1. dissociation of adsorbed N(CH₃)₂ into adsorbed CH₃NCH₂ and H on Mo/N-terminated β-Mo₂N(001): harmonic transition-state theory on optB88-vdW//rev-vdW-DF2 (remark: the same calculation in rev-vdW-DF2 missed its lab check on barriers) log10 of the forward rate constant in s⁻¹ at 200 °C 8.0, log10 of the forward rate constant in s⁻¹ at 300 °C 8.8, log10 of the forward rate constant in s⁻¹ at 400 °C 9.3, base-10 logarithm of the per-site reverse rate constant in s⁻¹ at 300 °C and unit coverages 2.7
2. OH-terminated α-cristobalite SiO₂(101), 4.9 single SiOH/nm², reaction O-SiH(NMe2)2* + H → O-SiH(NMe2)* + HNMe2 (ligand's removal by a hydrogen atom; following O-H* + SiH(NMe2)3 → O-SiH(NMe2)2* + HNMe2; the grafted Si is bonded to one O of the surface), A = 1.63 nm² per surface cell: r2SCAN+rVV10 (remark: not checked against measurements; the saddle covers only part of the step) activation barrier relative to the adsorbed state 0.41 eV, saddle-point energy relative to the separated reactants 0.28 eV, reverse activation energy from the adsorbed products 0.04 eV, overall activation energy, largest rise from any state to a later one, with desorption included 0.41 eV
3. H-covered Si(001)-2×1, reaction GaCH3(g) + H* → GaH(CH3)* (insertion in a surface bond) at a surface Ge atom next to Si, 2.36 nm² cell: RPBE//r2SCAN+rVV10 (remark: not checked against measurements) binding energy of the reactant to the surface (negative if bound) -0.03 eV, reaction energy relative to the separated reactants -0.77 eV
4. amorphous-phase InGaZnO₄, Ga atom (neighbours O at 1.83, 1.84, 1.89 and 1.94 Å; nearest metal Ga at 2.95 Å; 4.51 Å from the defect) at an O vacancy (charge +1; the missing O was bonded to 2 In and 1 Zn; nearest metals In at 1.9 Å, In at 2.2 Å, Zn at 2.5 Å, Ga at 3.4 Å and Ga at 3.6 Å): LAK on r2SCAN geometries (remark: not checked against measurements; a learned potential made the glass; the isotropic part lacks core polarization; this form is never the stable one in HSE06) isotropic hyperfine coupling a_iso of gallium-69 43.8 MHz, principal hyperfine parameter Aii(⁶⁹Ga), smallest by absolute value 39.1 MHz, principal value of A(⁶⁹Ga) with the second-largest magnitude 39.3 MHz, principal ⁶⁹Ga HFCC (largest in magnitude) 52.9 MHz
5. gaseous Ni(CO)3(PH3), name: tricarbonyl(phosphine)nickel: binary-encounter-Bethe (BEB) theory on Hartree-Fock orbitals with an ωB97M-V threshold (remark: not checked against measurements; its ionization threshold is unsure; Hartree-Fock's electronic state may differ from DFT's) peak total electron-impact ionisation cross-section 14.5 Å², electron energy at which the ionization cross section peaks 100 eV
6. LuB₄ in P4/mbm, r²SCAN geometry: DFT-HSE06 ballistic conductance per unit area across the (001) plane 0.346 ×10¹⁵ S/m², ballistic conductance per unit area across the (100) plane 0.206 ×10¹⁵ S/m², ballistic conductance per unit area across the (110) plane 0.201 ×10¹⁵ S/m², ballistic conductance per unit area across the (101) plane 0.312 ×10¹⁵ S/m², ballistic conductance per unit area across the (111) plane 0.289 ×10¹⁵ S/m²
7. V_O+2H complex in a-Ga₂O₃, EF at the conduction band edge, referenced to half the total energies of O₂ and H₂: HISS (remark: a learned potential made the glass; not checked against measurements) site-to-site standard deviation of the formation energy in charge state +2 0.35 eV, site-to-site standard deviation of the formation energy in charge state 0 0.34 eV
8. a-GaZnO (Ga:Zn = 5:1), O vacancy holding one H (charge 0; as H on metal; the missing O was bonded to 2 Ga and 1 Zn; nearest metals Ga at 1.8 Å, Zn at 2.0 Å, Ga at 2.2 Å, Ga at 2.6 Å and Ga at 2.8 Å): LAK on r2SCAN geometries (remark: not checked against measurements; a learned potential made the glass; this form is never the stable one in HSE06) standard deviation of the full EPR spectrum due to In, Ga and H hyperfine splittings 79.6 mT, root-mean-square width of the entire electron spin resonance spectrum arising from indium, gallium and hydrogen hyperfine interactions (neglecting the nucleus that broadens it most) 5.2 mT, participation ratio P of the spin distribution (~170-atom cell, whole cell = 1) 0.046
9. P6_3mc ZnO with a substitutional Ti_Zn concentration of 8.8×10²⁰ cm⁻³ (2.08% of Zn sites), regularly spaced neutral dopants, constrained to the pristine r2SCAN cell, no SO coupling: TASK on r2SCAN geometries (remark: the same calculation in HSE06 missed its lab check) cc component of the optical mass tensor for undoped host bands rigidly filled to the same electron density 0.491 mₑ, in-plane (⊥ c) electron optical mass for the rigid-band host at equal carrier concentration 0.513 mₑ
10. amorphous InGaZnO_x (In/Ga/Zn molar ratio 1/4/1), In atom (bonded to 6 O; 3.81 Å from the defect) at an O vacancy (charge +2; the missing O was bonded to 1 In and 2 Ga; nearest metals Ga at 1.7 Å, Ga at 2.1 Å, In at 2.8 Å, Zn at 3.0 Å and Ga at 3.4 Å): HSE06 on r2SCAN geometries (remark: such values missed their lab check, which had only other elements; a learned potential made the glass) QCC C_Q for In-115 258 MHz
11. Mo(OH) on Mo(111): rev-vdW-DF2 shortest Mo_ads–Mo_surf distance 2.46 Å, minimum adsorbate–surface O–Mo distance 2.13 Å, intra-adsorbate Mo–O bond length 2.10 Å, intra-adsorbate O–H bond length 0.97 Å
12. bulk MgCl2 in R-3m, etch reaction MgCl2(s) + pyridine(g) → MgCl2(py)(g) (py = pyridine): RPBE//r2SCAN+rVV10 (remark: only r2SCAN+rVV10 has a lab check's verdict) overall reaction energy per atom removed 0.37 eV